{"formula": "α-quartz silica", "case": "Ga_{Si}-C_{O} pair, q = 0, S = 1/2, approximately C1 symmetry", "xc": "PBEsol on HSE06 geometries", "total net spin on carbon atoms [electrons]": 0.71, "total net spin on gallium atoms [electrons]": 0.01, "total net spin on oxygen atoms [electrons]": 0.23, "total net spin on silicon atoms [electrons]": 0.05}